DFT results

loss of one F atom from adsorbed MoOF₃ to the Mo(111) surface, leaving MoOF₂* and F* by RPBE//rev-vdW-DF2 (remark: this method puts whole depositions too far uphill) -> reaction energy with each species adsorbed separately -0.76 eV
loss of one Cl atom from adsorbed SiHCl₃ to the Rh(211) surface, leaving SiHCl₂* and Cl* by rev-vdW-DF2 (remark: not checked against measurements) -> reaction energy with each species adsorbed separately -1.92 eV
reaction Ru(cymene)* + O* → Ru(cyclo[C(C(CH3)2)CHCHC(CH3)CHCH])* + OH* on Ru(10-11), cymene: p-cymene by r2SCAN+rVV10//rev-vdW-DF2 (remark: this method puts whole depositions too far uphill) -> reaction energy with each species adsorbed separately -0.29 eV
a-TiO₂ (4.1 OH/nm²), reaction O-H* + Hf(MeCp)2Me2 → O-Hf(MeCp)2Me* + CH4 (Hf(MeCp)2Me2 = dimethylbis(methylcyclopentadienyl)hafnium), 1.46 nm² cell by optB88-vdW//r2SCAN+rVV10 (remark: not checked against measurements; one patch of a glass that a learned potential made) -> ΔE_rxn (separated reactants → adsorbed products) -3.41 eV, overall energy change of reaction from isolated reactants to isolated products -3.06 eV, E_des of the gaseous product 0.35 eV